HSE06 on r2SCAN+rVV10 geometries run on HfO2 in the polar orthorhombic Pca2_1 structure with Y replacing 6.25% and Ce replacing 3.12% of the cations, charge-balanced by vacancies on 1.56% of the O sites, zero external stress, single Hf29Y2CeO63 SQS cell, lowest-lying free (unconstrained) switching path found, 32-f.u. cell (remark: the saddle is unconfirmed) finished: theoretical Eg (at the transition state) = 3.6 eV
scalar-relativistic CCSD(T) run on isolated neutral Sc–Pt diatomic system, lowest state found, E(AB) − E(A) − E(B) (remark: not checked against measurements; lacks spin-orbit coupling, which matters here) finished: V(r = 1 Å) = 143.6 eV, V(r = 1.1 Å) = 87.78 eV, V(r = 1.2 Å) = 53.13 eV, V(r = 1.3 Å) = 31.37 eV, V(r = 1.4 Å) = 17.48 eV, V(r = 1.5 Å) = 8.686 eV
HSE06 ΔSCF run on SiO2 on Si(001) under 1.5% biaxial tension, O atom (bonded to 1 H at 1.04 Å and 2 Si at 1.73 Å; bonded to the added H; 4.2 Å into the amorphous SiO2 from the interface) at interstitial H (charge +1; 4.7 Å into the amorphous SiO2 from the interface) in a stack (remark: atoms' shifts narrowly missed their lab check; one small model of the interface) finished: change in the same atom's O 1s binding energy on introducing the defect = 3.20 eV
LAK on r2SCAN geometries run on amorphous multicomponent oxide with In, Ga and Zn cations in a mole ratio of 3:2:1, O atom (bonded to 1 In, 2 Ga and 1 Zn; to 1 In and 2 Ga without the defect; 3.03 Å from the defect) at an O vacancy holding two H (charge +2; as one H on metal and a hydroxyl; the missing O was bonded to 2 In and 1 Zn; nearest metals In at 1.9 Å, Zn at 2.3 Å, In at 2.6 Å, Ga at 2.9 Å and Ga at 3.3 Å) (remark: such values missed their lab check; a learned potential made the glass) finished: ¹⁷O quadrupole coupling C_Q (eQV_zz/h) = 2.47 MHz
r2SCAN meta-GGA run on amorphous In2O3, O atom (bonded to 4 In at 2.13 to 2.22 Å), defect-free, quenched sample 2 (remark: such values missed their lab check; a learned potential made the glass) finished: ¹⁷O quadrupole coupling C_Q (eQV_zz/h) = 1.21 MHz, EFG asymmetry parameter η = 0.87
HSE06 on r2SCAN geometries run on am-InGaZnO4, O atom (bonded to 1 In, 1 Ga and 2 Zn; 3.97 Å from the defect) at an O vacancy (charge +2; the missing O was bonded to 2 Ga and 1 Zn; nearest metals Ga at 2.1 Å, Zn at 2.2 Å, Ga at 2.6 Å, Zn at 3.0 Å and In at 3.2 Å) (remark: such values missed their lab check; a learned potential made the glass) finished: ¹⁷O quadrupole coupling C_Q (eQV_zz/h) = -3.18 MHz
PBEsol + non-self-consistent spin-orbit coupling on rescaled r2SCAN geometries run on Ru in P63/mmc, unsupported (10-10) film with a thickness of 0.94 nm, made, 8-atomic-layer slab, Ru termination on both sides, each cut 0.78 Å above the adjacent layer, 300 K, current ∥ [0001] (remark: not checked against measurements; functionals differ widely on its moments) finished: ballistic conductance per unit width G/W = 14.5 G₀/nm, ballistic conductance normalised to cross-sectional area = 1.20 ×10¹⁵ S/m², conductance per unit cross section relative to bulk in the ballistic limit = 0.724, conductivity normalised by its bulk value at the same constant τ = 0.372
DD-r2SCAN run on α-quartz SiO2 in P3221, P on Si's site next to interstitial O, in its lowest form at each charge (remark: not checked against measurements) finished: defect relaxation volume in charge state +1 at EF = E_VBM = 5.3 Å³, relaxation volume in charge state +1 with the Fermi level at the conduction band minimum = 25.9 Å³, formation energy shift per percent of tensile biaxial (001) strain, q = +1, at EF = EV = 15 meV/%, lowest slope of formation energy vs. tensile strain among defect orientations, uniaxial stress along [100], charge +1, Fermi level at the valence band maximum = 0 meV/%, max ∂E_form/∂ε for [100] uniaxial stress, tension positive, maximum taken over orientations, charge state q = +1, εF = VBM = 12 meV/%
ωB97M-V//ωB97X-D3(BJ) run on the gas-phase dissociative ionization e⁻ + (CF3)2CO → CF3CO + CF3⁺ + 2 e⁻, parent molecule: hexafluoroacetone finished: thermochemical threshold at 0 K = 12.45 eV
CCSD(T)//PBE0-D3(BJ) run on gas-phase reaction SiMe3(NC4H8) + H2O → SiMe2(NC4H8)(OH) + CH4, NC4H8: pyrrolidino finished: heat of reaction at 298 K (ΔH, negative if exothermic) = -111.4 kJ/mol
r2SCAN+rVV10 run on Si4O5N2 on Si(001), Si dangling bond (backed by three Si, a model of the Pb1 centre) near the interface, 1.0 Å into the Si from interface 2, total charge 0, reaction: Si• + NH3 → Si-NH2 + H (remark: one path at one site in one model; the bonds that change differ from those named; the released atom ends up bonded, not free; not checked against measurements) finished: ΔEFS vs. DB⁰ + NH3(g) = 0.25 eV
scalar-relativistic MP2 run on an isolated pair of neutral Fe and I atoms, lowest electronic state found, relative to the separate atoms (remark: not checked against measurements) finished: V(r = 0.5 Å) = 2103.3 eV, V(r = 0.6 Å) = 1130.2 eV, V(r = 0.7 Å) = 660.0 eV, V(r = 0.8 Å) = 409.5 eV, V(r = 0.9 Å) = 261.6 eV, V(r = 1 Å) = 165.6 eV